DFT results

* CuAg7S4 [Cm]: HSE06+D3(BJ) (remark: doubtful: the cell and its end members may not have kept one structure) mixing enthalpy with respect to C2/m Cu2S and C2/m Ag2S -4.518 meV atom⁻¹